compound & case & method & remark & result \\
\hline
Ru(CO)$_5$(ads) → Ru(CO)$_4$(ads) + CO(ads) on O-covered Ru(0001), initial O coverage 10.1 atoms nm⁻² & simulation cell of 1.59 nm² in the surface plane & RPBE//rev-vdW-DF2 & - & TS energy vs. gas-phase reactant 0.11 eV; ΔΔE_TS (covered − clean, each vs. gas phase) 2.35 eV \\
reaction MoH2Cp2* → MoH2(Cp)* + (Cp)* on Mo(110) & - & rev-vdW-DF2 & this method missed its lab check; it probably has a faster way to split & TS energy vs. gas-phase reactant -4.31 eV \\
the reaction H2* → 2 H* on Ir(211) precovered with 2.2 (EtCp) per nm² & 1.82 nm² cell & optB88-vdW//rev-vdW-DF2 & the same calculation in rev-vdW-DF2 missed its lab check on clean surfaces' barriers; any barrier to entering the layer is left out; the saddle is mainly another motion than the bond's breaking & TS energy vs. gas-phase reactant 0.00 eV \\